DD-PBE0 on HSE06 geometries run on zinc-blende Si0.5Ge0.5, germanium–silicon divacancy (V_Ge–V_Si), an ordered alloy, charge -1, spin 1/2, about C1 symmetry, nucleus: Ge with 3 Si at 2.39 to 2.41 Å, with the most spin (remark: the ground state is unsure; sensitive to the k-mesh) finished: net spin on the atom (in its Voronoi cell) = 0.217 electrons